Calculated properties

At the r2SCAN+rVV10 level, C8H11NO3S2 (space group #2) shows a bulk modulus K of 11 GPa.
At the r2SCAN level, Ca5UN4 (space group C2/m) shows a V/N of 19.1 Å3/atom.
According to r2SCAN, BaPd2InGa (space group #129) has a plasma energy ħω_p of 4.73 eV, an rms electron group velocity at EF of 6.06 ×10⁵ m/s, a ρλ of 14.0 ×10⁻¹⁶ Ω m², a lowest Drude plasma frequency of 3.72 eV, a maximum Drude plasma frequency of 5.16 eV and a resistivity × MFP along the best axis of 11.3 ×10⁻¹⁶ Ω m².
According to r2SCAN+rVV10, K3Y3PuS8 (space group #166) has a 3p-projected electron count per S site in the occupied bands of 4.8 and a centroid of the occupied S 3p PDOS (E_VBM = 0) of -1.78 eV.
At the r2SCAN level, Ta5V (space group #63) shows a main component Vzz of the EFG tensor at V of -1.45 ×10²¹ V/m², an asymmetry parameter η of the V EFG tensor of 0.37, a magnitude of CQ(V) of 1.83 MHz and a max. NQR freq. (V) of 0.386 MHz.
At the r2SCAN level, LaY2Sn (space group #123) shows a main component Vzz of the EFG tensor at Sn of 3.53 ×10²¹ V/m² and an asymmetry parameter η of the Sn EFG tensor of 0.00.
At the r2SCAN+rVV10 level, CuI3 (space group #2) shows a main component Vzz of the EFG tensor at Cu of -8.08 ×10²¹ V/m², an asymmetry parameter η of the Cu EFG tensor of 0.19, a magnitude of CQ(Cu) of 43.0 MHz and a max. NQR freq. (Cu) of 21.6 MHz.
According to r2SCAN+rVV10, CdGa2Br2Cl2 (space group #12) has an average Bader charge of Cd of 1.12 e, an average Bader charge of Ga of 0.72 e, an average Bader charge of Br of -0.60 e and an average Bader charge of Cl of -0.68 e.